Computed values

Calculations on CaZr2TeO8 [Cmmm] with r2SCAN yield a ΔH<sub>f</sub> of -2.80 eV per atom.